Calculated properties

alpha-LiMgN [#216], (110) face, d_slab = 7.0 Å by PBEsol → ionization energy 3.93 eV
Sn2S3, 2D sheet by PBEsol → ionization energy 5.54 eV